Relaxed structures from a DFT study of Ta substituting for Ti at the (131) twin boundary in C54 TiSi2

They can include metastable forms and reference structures, such as a clean host or a free molecule. Learned potentials proposed many of the starting structures, and made any amorphous part.

A periodic cell (Si96TaTi47), relaxed in r2SCAN with the first 24 atoms held:
144
Lattice="6.2638 7.4844 0 -3.5063 7.4844 0 0 0 27.4326" pbc="T T T"
Ti 1.402 2.964 0.413
Si 0.336 5.353 0.404
Si -0.906 8.06 0.448
Si 3.979 8.061 0.448
Ti 2.78 10.448 0.413
Si 1.715 12.837 0.404
Si 0.205 0.773 0.925
Si 1.583 8.257 0.925
Ti -2.142 5.871 0.962
Ti 2.743 5.87 0.962
Si -1.057 3.393 1.124
Si 0.322 10.877 1.124
Si 1.327 4.375 25.55
Ti 0.109 6.912 25.626
Ti 4.994 6.912 25.626
Si 2.706 11.86 25.55
Si -0.995 9.371 25.68
Si 3.89 9.371 25.68
Si -2.344 6.435 25.895
Si 2.541 6.435 25.895
Si 0.037 1.687 26.008
Si 1.417 9.171 26.008
Ti -1.098 4.062 26.09
Ti 0.281 11.545 26.09
Ti 0.247 6.972 2.623
Ti 5.132 6.972 2.623
Si 1.448 4.499 2.729
Si -0.927 9.429 2.664
Si 3.958 9.43 2.664
Si 2.827 11.984 2.73
Ti 0.145 2.374 3.231
Si -1.001 4.83 3.227
Si 3.883 4.83 3.227
Ti 1.524 9.858 3.231
Si -2.2 7.366 3.292
Si 2.685 7.366 3.291
Ti 2.597 3.516 4.986
Si 1.421 5.991 4.961
Si 0.265 8.517 5.005
Si 5.152 8.518 5.006
Ti 3.976 11 4.986
Si 2.8 13.476 4.961
Ti -1.023 6.381 5.53
Ti 3.863 6.382 5.532
Si -2.181 8.852 5.5
Si 2.702 8.854 5.497
Si 0.156 3.9 5.562
Si 1.534 11.38 5.556
Si -1.121 2.501 7.21
Si 0.259 9.983 7.207
Si -2.284 5.039 7.29
Si 2.597 5.04 7.291
Ti -3.453 7.511 7.265
Ti 1.433 7.512 7.257
Ti 1.322 2.898 7.818
Si 0.153 5.38 7.787
Si 3.868 7.913 7.839
Ti 2.696 10.384 7.825
Si 1.531 12.857 7.777
Si -1.01 7.908 7.854
Ti -1.119 4.032 9.518
Si -2.257 6.487 9.503
Si 2.582 6.502 9.493
Si 1.412 9.028 9.55
Ti 0.261 11.518 9.519
Si 0.04 1.585 9.559
Si 1.327 4.418 10.117
Si -1.034 9.386 10.053
Si 3.841 9.4 10.055
Si 2.708 11.89 10.123
Ti 0.157 6.894 10.156
Ta 5.043 6.894 10.159
Si 0.054 3.118 11.812
Si 1.43 10.594 11.829
Ti -2.228 8.057 11.887
Ti 2.659 8.063 11.896
Si -1.129 5.596 11.96
Si 3.746 5.595 12.007
Si 0.223 8.539 12.197
Si 5.115 8.562 12.224
Si 1.341 5.806 12.294
Si 2.735 13.275 12.318
Ti 2.475 3.421 12.378
Ti 3.857 10.905 12.379
Si 1.028 2.118 14.112
Ti -0.027 4.518 14.126
Si 2.409 9.603 14.118
Ti 1.354 12.002 14.135
Si -1.233 6.91 14.164
Si 3.653 6.91 14.174
Si 1.161 6.705 14.661
Ti 0.003 9.096 14.693
Ti 4.887 9.092 14.706
Si 2.542 14.189 14.668
Si 2.429 4.081 14.847
Si 3.811 11.562 14.848
Ti -2.379 7.997 16.346
Ti 2.506 7.994 16.347
Si -1.205 5.536 16.384
Si 3.68 5.534 16.389
Si -0.073 2.984 16.455
Si 1.305 10.466 16.454
Ti 1.23 5.109 16.955
Si 0.069 7.6 17.02
Si 4.955 7.598 17.025
Si -1.13 10.139 16.953
Si 3.754 10.138 16.957
Ti 2.61 12.592 16.957
Si -0.042 1.495 18.689
Ti -1.22 3.969 18.71
Si 2.49 6.45 18.733
Si -2.395 6.451 18.733
Si 1.337 8.978 18.688
Ti 0.159 11.452 18.711
Si 0.053 6.116 19.227
Si 4.938 6.115 19.229
Si 1.223 3.585 19.291
Ti -1.103 8.589 19.258
Ti 3.782 8.588 19.259
Si 2.601 11.069 19.292
Si 2.502 4.989 20.933
Si 3.88 12.473 20.933
Ti 1.323 7.459 20.985
Ti 6.208 7.458 20.986
Si 0.161 9.933 21.017
Si 5.046 9.933 21.017
Si 1.23 2.104 21.519
Si 2.608 9.588 21.52
Ti 0.062 4.59 21.551
Si -1.117 7.067 21.586
Si 3.768 7.067 21.586
Ti 1.441 12.074 21.552
Ti 2.502 3.458 23.245
Si 0.156 8.462 23.249
Si 5.041 8.462 23.249
Ti 3.881 10.943 23.245
Si 1.35 5.946 23.278
Si 2.729 13.43 23.278
Si 0.056 3.072 23.838
Si -1.082 5.588 23.775
Si 3.803 5.588 23.775
Si 1.435 10.556 23.838
Ti -2.281 8.085 23.869
Ti 2.604 8.085 23.869

A slab (Si96TaTi47), relaxed in r2SCAN with the first 24 atoms held:
144
Lattice="6.2638 7.4844 0 -3.5063 7.4844 0 0 0 38.73" pbc="T T F"
Si 1.315 4.378 17.936
Si 2.694 11.862 17.936
Ti 0.093 6.913 18.009
Ti 4.978 6.913 18.009
Si -1.007 9.375 18.069
Si 3.877 9.375 18.069
Si -2.359 6.437 18.291
Si 2.526 6.437 18.291
Si 0.026 1.689 18.4
Si 1.405 9.173 18.4
Ti -1.11 4.064 18.481
Ti 0.269 11.548 18.481
Ti 1.395 2.971 20.236
Si 0.334 5.364 20.227
Ti 2.774 10.455 20.236
Si 1.713 12.848 20.227
Si -0.907 8.068 20.274
Si 3.978 8.069 20.274
Si 0.205 0.783 20.758
Ti -2.143 5.876 20.789
Ti 2.742 5.876 20.789
Si 1.584 8.267 20.758
Si -1.062 3.403 20.951
Si 0.317 10.887 20.951
Si 1.092 1.936 6.496
Ti -0.035 4.476 6.54
Si -1.268 6.988 6.534
Si 3.616 6.988 6.534
Si 2.471 9.42 6.496
Ti 1.344 11.96 6.54
Si 1.171 6.691 7.026
Si 2.55 14.175 7.026
Si 2.393 4.011 7.105
Ti 0.052 9.14 7.097
Ti 4.937 9.14 7.098
Si 3.772 11.495 7.106
Si -1.224 5.548 8.695
Si 3.661 5.548 8.696
Si -0.028 2.968 8.814
Ti -2.41 7.975 8.79
Ti 2.475 7.975 8.791
Si 1.351 10.452 8.814
Ti 1.214 5.13 9.307
Si -1.109 10.134 9.294
Si 3.776 10.134 9.294
Ti 2.593 12.614 9.307
Si 0.036 7.597 9.37
Si 4.921 7.597 9.37
Si -0.064 1.494 11.052
Ti -1.228 3.973 11.074
Si -2.405 6.454 11.096
Si 2.48 6.454 11.096
Si 1.315 8.979 11.052
Ti 0.151 11.457 11.075
Si 0.041 6.114 11.612
Si 4.926 6.114 11.612
Ti -1.123 8.591 11.65
Ti 3.762 8.591 11.65
Si 1.214 3.588 11.655
Si 2.593 11.072 11.655
Si 2.489 4.987 13.309
Si 3.868 12.472 13.309
Ti 1.313 7.462 13.362
Ti 6.198 7.462 13.362
Si 0.149 9.935 13.395
Si 5.034 9.935 13.395
Si 1.215 2.11 13.899
Ti 0.05 4.591 13.931
Si 2.594 9.594 13.899
Ti 1.429 12.076 13.931
Si -1.128 7.067 13.967
Si 3.757 7.067 13.967
Ti 2.49 3.461 15.626
Si 0.142 8.467 15.632
Si 5.027 8.467 15.632
Ti 3.869 10.945 15.626
Si 1.338 5.949 15.658
Si 2.717 13.433 15.658
Si 0.044 3.076 16.224
Si -1.096 5.59 16.16
Si 3.789 5.59 16.16
Si 1.422 10.56 16.224
Ti -2.294 8.087 16.256
Ti 2.591 8.087 16.256
Ti 0.247 6.984 22.454
Ti 5.132 6.984 22.455
Si -0.931 9.444 22.499
Si 3.954 9.443 22.499
Si 1.445 4.512 22.565
Si 2.824 11.996 22.564
Ti 0.141 2.384 23.061
Si -1.003 4.841 23.061
Si 3.881 4.84 23.061
Si -2.202 7.377 23.122
Si 2.683 7.376 23.121
Ti 1.52 9.868 23.061
Ti 2.591 3.526 24.827
Si 1.419 5.996 24.787
Si 0.265 8.526 24.835
Si 5.15 8.531 24.843
Ti 3.973 11.01 24.823
Si 2.8 13.479 24.788
Si -2.183 8.864 25.34
Si 2.706 8.864 25.339
Si 0.151 3.911 25.412
Ti -1.023 6.394 25.38
Ti 3.862 6.393 25.374
Si 1.532 11.395 25.408
Si -1.116 2.516 27.07
Si -2.289 5.043 27.127
Si 2.585 5.054 27.117
Ti -3.457 7.523 27.081
Ti 1.428 7.525 27.081
Si 0.262 9.993 27.059
Si 0.148 5.391 27.647
Si 1.532 12.877 27.609
Ti 1.331 2.907 27.665
Si -1.019 7.912 27.69
Si 3.867 7.917 27.687
Ti 2.701 10.389 27.662
Si 0.057 1.586 29.444
Ti -1.121 4.064 29.434
Si -2.302 6.534 29.371
Si 2.579 6.545 29.366
Si 1.447 9.058 29.449
Ta 0.258 11.55 29.436
Ti 0.138 6.909 29.948
Si -0.989 9.346 29.912
Si 3.9 9.391 29.925
Ti 5.022 6.905 29.95
Si 1.301 4.512 30.073
Si 2.728 11.98 30.086
Si 0.06 2.942 31.639
Ti 2.603 8.072 31.637
Si -1.165 5.637 31.727
Ti -2.287 8.079 31.653
Si 1.444 10.425 31.662
Si 3.725 5.638 31.755
Ti 2.522 3.411 32.195
Si 1.282 5.93 32.225
Si 0.139 8.36 32.238
Si 5.017 8.358 32.238
Ti 3.902 10.897 32.217
Si 2.665 13.412 32.227

A slab (Si96TaTi47), relaxed in r2SCAN with the first 24 atoms held:
144
Lattice="6.2638 7.4844 0 -3.5063 7.4844 0 0 0 38.73" pbc="T T F"
Si 1.315 4.378 17.936
Si 2.694 11.862 17.936
Ti 0.093 6.913 18.009
Ti 4.978 6.913 18.009
Si -1.007 9.375 18.069
Si 3.877 9.375 18.069
Si -2.359 6.437 18.291
Si 2.526 6.437 18.291
Si 0.026 1.689 18.4
Si 1.405 9.173 18.4
Ti -1.11 4.064 18.481
Ti 0.269 11.548 18.481
Ti 1.395 2.971 20.236
Si 0.334 5.364 20.227
Ti 2.774 10.455 20.236
Si 1.713 12.848 20.227
Si -0.907 8.068 20.274
Si 3.978 8.069 20.274
Si 0.205 0.783 20.758
Ti -2.143 5.876 20.789
Ti 2.742 5.876 20.789
Si 1.584 8.267 20.758
Si -1.062 3.403 20.951
Si 0.317 10.887 20.951
Si 1.094 1.936 6.495
Ti -0.033 4.476 6.539
Si -1.265 6.989 6.534
Si 3.619 6.989 6.534
Si 2.473 9.42 6.495
Ti 1.346 11.96 6.539
Si 1.174 6.692 7.026
Si 2.553 14.176 7.026
Si 2.395 4.011 7.105
Ti 0.054 9.142 7.096
Ti 4.939 9.142 7.096
Si 3.774 11.496 7.105
Si -1.222 5.549 8.695
Si 3.663 5.549 8.695
Si -0.026 2.968 8.813
Ti -2.408 7.976 8.79
Ti 2.477 7.976 8.791
Si 1.353 10.452 8.813
Ti 1.216 5.13 9.306
Si -1.107 10.135 9.293
Si 3.778 10.135 9.293
Ti 2.595 12.615 9.306
Si 0.039 7.598 9.369
Si 4.924 7.598 9.369
Si -0.062 1.495 11.052
Ti -1.226 3.973 11.074
Si -2.403 6.454 11.095
Si 2.482 6.454 11.095
Si 1.317 8.979 11.052
Ti 0.152 11.458 11.074
Si 0.043 6.115 11.611
Si 4.928 6.115 11.611
Ti -1.121 8.592 11.649
Ti 3.764 8.592 11.649
Si 1.216 3.589 11.653
Si 2.595 11.073 11.653
Si 2.49 4.988 13.308
Si 3.869 12.472 13.308
Ti 1.315 7.462 13.361
Ti 6.2 7.462 13.361
Si 0.15 9.936 13.394
Si 5.035 9.936 13.394
Si 1.217 2.11 13.899
Ti 0.051 4.591 13.931
Si 2.595 9.594 13.899
Ti 1.43 12.076 13.931
Si -1.127 7.067 13.966
Si 3.758 7.067 13.966
Ti 2.491 3.461 15.626
Si 0.143 8.467 15.631
Si 5.028 8.467 15.631
Ti 3.869 10.946 15.626
Si 1.339 5.949 15.657
Si 2.718 13.434 15.657
Si 0.044 3.076 16.224
Si -1.095 5.591 16.16
Si 3.79 5.591 16.16
Si 1.423 10.56 16.224
Ti -2.293 8.087 16.256
Ti 2.592 8.088 16.256
Ti 0.246 6.984 22.454
Ti 5.131 6.984 22.455
Si -0.931 9.443 22.499
Si 3.954 9.444 22.499
Si 1.445 4.512 22.564
Si 2.824 11.997 22.565
Ti 0.142 2.383 23.061
Si -1.002 4.841 23.061
Si 3.881 4.842 23.061
Si -2.202 7.376 23.123
Si 2.683 7.376 23.122
Ti 1.52 9.868 23.06
Ti 2.593 3.526 24.825
Si 1.422 5.995 24.791
Si 0.264 8.531 24.841
Si 5.151 8.532 24.842
Ti 3.973 11.011 24.825
Si 2.801 13.48 24.792
Si -2.181 8.863 25.339
Si 2.702 8.865 25.334
Si 0.153 3.911 25.409
Ti -1.02 6.393 25.374
Ti 3.865 6.395 25.377
Si 1.532 11.391 25.402
Si -1.116 2.524 27.074
Si -2.288 5.048 27.124
Si 2.592 5.046 27.125
Ti -3.46 7.522 27.089
Ti 1.425 7.522 27.077
Si 0.264 10.002 27.072
Si 0.15 5.386 27.641
Si 1.527 12.862 27.628
Ti 1.329 2.906 27.657
Si -1.018 7.92 27.685
Si 3.86 7.928 27.671
Ti 2.705 10.395 27.658
Si -2.272 6.512 29.346
Si 2.564 6.528 29.337
Ti -1.111 4.072 29.442
Si 1.443 9.073 29.439
Ti 0.266 11.561 29.444
Si 0.071 1.624 29.458
Ti 0.143 6.911 29.947
Ta 5.029 6.912 29.946
Si -0.974 9.39 29.922
Si 3.896 9.404 29.915
Si 1.334 4.486 30.059
Si 2.719 11.957 30.053
Ti -2.284 8.077 31.629
Ti 2.612 8.081 31.632
Si 1.442 10.425 31.641
Si 0.065 2.945 31.66
Si -1.16 5.638 31.738
Si 3.724 5.643 31.792
Ti 2.525 3.408 32.209
Si 1.288 5.937 32.222
Si 0.138 8.347 32.242
Ti 3.901 10.891 32.206
Si 2.676 13.412 32.245
Si 5.034 8.344 32.279

A slab (Si96TaTi47), relaxed in r2SCAN with the first 24 atoms held:
144
Lattice="6.2638 7.4844 0 -3.5063 7.4844 0 0 0 38.73" pbc="T T F"
Si 1.315 4.378 17.936
Si 2.694 11.862 17.936
Ti 0.093 6.913 18.009
Ti 4.978 6.913 18.009
Si -1.007 9.375 18.069
Si 3.877 9.375 18.069
Si -2.359 6.437 18.291
Si 2.526 6.437 18.291
Si 0.026 1.689 18.4
Si 1.405 9.173 18.4
Ti -1.11 4.064 18.481
Ti 0.269 11.548 18.481
Ti 1.395 2.971 20.236
Si 0.334 5.364 20.227
Ti 2.774 10.455 20.236
Si 1.713 12.848 20.227
Si -0.907 8.068 20.274
Si 3.978 8.069 20.274
Si 0.205 0.783 20.758
Ti -2.143 5.876 20.789
Ti 2.742 5.876 20.789
Si 1.584 8.267 20.758
Si -1.062 3.403 20.951
Si 0.317 10.887 20.951
Si 1.091 1.937 6.495
Ti -0.035 4.477 6.538
Si -1.268 6.99 6.533
Si 3.616 6.99 6.533
Si 2.47 9.421 6.495
Ti 1.343 11.961 6.538
Si 1.171 6.693 7.026
Si 2.55 14.176 7.026
Si 2.393 4.013 7.105
Ti 0.052 9.143 7.096
Ti 4.937 9.142 7.096
Si 3.772 11.497 7.105
Si -1.224 5.55 8.694
Si 3.661 5.55 8.695
Si -0.028 2.969 8.813
Ti -2.41 7.977 8.79
Ti 2.475 7.977 8.79
Si 1.351 10.454 8.813
Ti 1.214 5.131 9.306
Si -1.109 10.136 9.293
Si 3.776 10.136 9.293
Ti 2.593 12.616 9.306
Si 0.036 7.599 9.369
Si 4.921 7.599 9.369
Si -0.064 1.496 11.052
Ti -1.228 3.974 11.074
Si -2.405 6.455 11.095
Si 2.48 6.455 11.095
Si 1.315 8.98 11.052
Ti 0.151 11.459 11.074
Si 0.041 6.116 11.611
Si 4.926 6.116 11.611
Ti -1.123 8.592 11.649
Ti 3.762 8.592 11.649
Si 1.214 3.589 11.653
Si 2.593 11.074 11.653
Si 2.489 4.988 13.308
Si 3.868 12.473 13.308
Ti 1.313 7.463 13.361
Ti 6.198 7.463 13.361
Si 0.149 9.936 13.394
Si 5.034 9.936 13.394
Si 1.215 2.111 13.899
Ti 0.05 4.592 13.93
Si 2.594 9.595 13.899
Ti 1.429 12.076 13.93
Si -1.128 7.068 13.966
Si 3.757 7.068 13.966
Ti 2.49 3.462 15.626
Si 0.142 8.468 15.631
Si 5.027 8.468 15.631
Ti 3.869 10.946 15.626
Si 1.338 5.949 15.657
Si 2.717 13.434 15.658
Si 0.044 3.076 16.224
Si -1.095 5.591 16.16
Si 3.789 5.591 16.16
Si 1.422 10.561 16.224
Ti -2.294 8.088 16.256
Ti 2.591 8.088 16.256
Ti 0.247 6.985 22.455
Ti 5.131 6.984 22.454
Si -0.93 9.444 22.5
Si 3.954 9.443 22.5
Si 1.446 4.513 22.565
Si 2.824 11.998 22.564
Ti 0.141 2.384 23.06
Si -1.003 4.841 23.06
Si 3.882 4.842 23.062
Si -2.202 7.376 23.121
Si 2.683 7.377 23.124
Ti 1.521 9.869 23.062
Ti 2.595 3.528 24.825
Si 1.421 5.996 24.793
Si 0.266 8.531 24.841
Si 5.15 8.532 24.843
Ti 3.971 11.011 24.823
Si 2.798 13.481 24.791
Si -2.18 8.864 25.338
Si 2.704 8.867 25.344
Si 0.152 3.912 25.409
Ti -1.023 6.395 25.373
Ti 3.862 6.396 25.38
Si 1.532 11.398 25.415
Si -1.12 2.516 27.067
Si -2.293 5.044 27.118
Si 2.592 5.051 27.129
Ti -3.46 7.522 27.081
Ti 1.43 7.522 27.083
Si 0.263 10.003 27.071
Si 0.149 5.389 27.638
Ti 1.325 2.908 27.652
Si -1.019 7.91 27.68
Si 3.868 7.915 27.7
Ti 2.705 10.392 27.671
Si 1.526 12.877 27.652
Si 0.057 1.599 29.433
Ti -1.121 4.071 29.423
Si -2.302 6.527 29.362
Si 2.59 6.532 29.375
Si 1.447 9.059 29.45
Ti 0.26 11.551 29.44
Ti 0.133 6.906 29.943
Si -0.978 9.389 29.868
Si 3.905 9.391 29.935
Si 1.324 4.475 30.032
Ti 5.033 6.913 29.971
Si 2.708 11.961 30.048
Ta -2.287 8.072 31.602
Si 1.43 10.412 31.639
Si 0.046 2.962 31.672
Si 3.73 5.624 31.734
Ti 2.603 8.069 31.656
Si -1.153 5.636 31.756
Ti 2.514 3.392 32.192
Si 1.281 5.903 32.194
Ti 3.885 10.901 32.211
Si 2.693 13.365 32.23
Si 0.145 8.305 32.287
Si 5.014 8.406 32.266

A slab (Si96TaTi47), relaxed in r2SCAN with the first 24 atoms held:
144
Lattice="6.2638 7.4844 0 -3.5063 7.4844 0 0 0 38.73" pbc="T T F"
Si 1.315 4.378 17.936
Si 2.694 11.862 17.936
Ti 0.093 6.913 18.009
Ti 4.978 6.913 18.009
Si -1.007 9.375 18.069
Si 3.877 9.375 18.069
Si -2.359 6.437 18.291
Si 2.526 6.437 18.291
Si 0.026 1.689 18.4
Si 1.405 9.173 18.4
Ti -1.11 4.064 18.481
Ti 0.269 11.548 18.481
Ti 1.395 2.971 20.236
Si 0.334 5.364 20.227
Ti 2.774 10.455 20.236
Si 1.713 12.848 20.227
Si -0.907 8.068 20.274
Si 3.978 8.069 20.274
Si 0.205 0.783 20.758
Ti -2.143 5.876 20.789
Ti 2.742 5.876 20.789
Si 1.584 8.267 20.758
Si -1.062 3.403 20.951
Si 0.317 10.887 20.951
Si 1.096 1.907 6.488
Ti -0.022 4.476 6.522
Si -1.252 6.99 6.525
Si 3.656 6.958 6.513
Si 2.481 9.484 6.483
Ta 1.344 11.978 6.609
Si 1.173 6.686 7.035
Si 2.567 14.215 6.989
Si 2.382 3.988 7.117
Ti 0.062 9.145 7.107
Ti 4.937 9.135 7.094
Si 3.796 11.502 7.067
Si -1.217 5.549 8.691
Si 3.647 5.561 8.714
Si -0.027 2.964 8.809
Ti -2.405 7.972 8.797
Ti 2.478 7.989 8.765
Si 1.352 10.454 8.839
Ti 1.21 5.125 9.314
Si -1.107 10.129 9.303
Si 3.782 10.138 9.294
Ti 2.586 12.62 9.285
Si 0.044 7.594 9.371
Si 4.921 7.603 9.368
Si -0.063 1.494 11.051
Ti -1.223 3.973 11.075
Si -2.405 6.452 11.094
Si 2.477 6.459 11.1
Si 1.318 8.974 11.063
Ti 0.153 11.457 11.081
Si 0.04 6.116 11.612
Si 4.925 6.119 11.61
Ti -1.121 8.591 11.649
Ti 3.765 8.592 11.648
Si 1.215 3.587 11.656
Si 2.598 11.073 11.652
Si 2.49 4.989 13.31
Si 3.869 12.474 13.308
Ti 1.314 7.462 13.364
Ti 6.2 7.461 13.361
Si 0.15 9.936 13.396
Si 5.035 9.936 13.394
Si 1.217 2.108 13.9
Ti 0.051 4.592 13.931
Si 2.595 9.595 13.898
Ti 1.429 12.077 13.93
Si -1.127 7.067 13.967
Si 3.758 7.069 13.966
Ti 2.491 3.461 15.627
Si 0.143 8.467 15.633
Si 5.028 8.467 15.632
Ti 3.87 10.946 15.625
Si 1.339 5.949 15.658
Si 2.717 13.433 15.658
Si 0.044 3.075 16.224
Si -1.095 5.59 16.16
Si 3.79 5.59 16.161
Si 1.423 10.56 16.223
Ti -2.293 8.087 16.256
Ti 2.592 8.088 16.256
Ti 0.247 6.984 22.455
Ti 5.132 6.984 22.455
Si -0.931 9.443 22.499
Si 3.954 9.443 22.499
Si 1.446 4.513 22.565
Si 2.825 11.997 22.565
Ti 0.142 2.383 23.061
Si -1.002 4.841 23.061
Si 3.883 4.841 23.061
Si -2.202 7.376 23.122
Si 2.683 7.376 23.123
Ti 1.521 9.868 23.061
Ti 2.594 3.526 24.824
Si 1.421 5.994 24.792
Si 0.266 8.53 24.841
Si 5.151 8.53 24.841
Ti 3.973 11.01 24.824
Si 2.8 13.478 24.792
Si -2.18 8.864 25.339
Si 2.705 8.864 25.339
Si 0.153 3.91 25.411
Ti -1.021 6.394 25.376
Ti 3.864 6.394 25.376
Si 1.532 11.394 25.411
Si -1.115 2.518 27.072
Si -2.292 5.047 27.125
Si 2.593 5.047 27.125
Ti -3.456 7.523 27.082
Ti 1.429 7.523 27.082
Si 0.263 10.002 27.072
Si 0.149 5.389 27.642
Si 1.528 12.873 27.642
Ti 1.329 2.906 27.659
Si -1.017 7.915 27.688
Si 3.868 7.915 27.688
Ti 2.708 10.39 27.659
Si 0.066 1.583 29.441
Ti -1.115 4.065 29.435
Si -2.295 6.533 29.37
Si 2.59 6.534 29.37
Si 1.445 9.068 29.441
Ti 0.263 11.55 29.435
Ti 0.145 6.908 29.939
Ti 5.03 6.908 29.939
Si -0.979 9.385 29.919
Si 3.906 9.385 29.919
Si 1.332 4.484 30.039
Si 2.711 11.968 30.039
Si 0.066 2.947 31.632
Ti -2.279 8.081 31.644
Ti 2.606 8.081 31.644
Si 1.444 10.431 31.632
Si -1.158 5.635 31.717
Si 3.727 5.635 31.717
Ti 2.522 3.412 32.197
Si 1.284 5.927 32.205
Si 0.141 8.349 32.237
Si 5.026 8.349 32.237
Ti 3.901 10.896 32.197
Si 2.663 13.411 32.205
